According to MACE-MPA-0 (machine-learned potential), InSnO3Br [Pmmm] (+2.4% equibiaxial strain in (001)) has a volume per atom of 17.3 Å^3/atom.